DFT results

With rev-vdW-DF2, we obtain for the reaction H2* → 2 H* on Ru(0001) precovered with 5.9 CO per nm² (1.02 nm² cell) (remark: this method missed its lab check on clean surfaces' barriers) an intrinsic activation energy of the surface step, from the adsorbed reactant of 0.05 eV, a transition-state energy relative to the separately adsorbed products of 0.76 eV, a transition-state energy referenced to the vapor-phase reactant of -0.46 eV and a ΔETS relative to the clean surface (gas-phase reference for both) of 0.03 eV.
Calculations on the reaction Rh(MeCp)(chd)* → Rh(MeCp)* + chd* on Rh(111) precovered with 7.6 CO per nm² (1.57 nm² cell, chd: 1,3-cyclohexadiene) with RPBE//rev-vdW-DF2 (remark: the barrier may be too high, as the path starts above the reactants' lowest state; the reactant is unbound in this method, so this means little) yield an intrinsic activation energy of the surface step, from the adsorbed reactant of 1.54 eV.
Calculations on the reaction CO2* → CO* + O* on Ir(100) with r²SCAN+rVV10//rev-vdW-DF2 (remark: the same calculation in rev-vdW-DF2 missed its lab check) yield an intrinsic activation energy of the surface step, from the adsorbed reactant of 0.20 eV and a transition-state energy referenced to the vapor-phase reactant of -0.39 eV.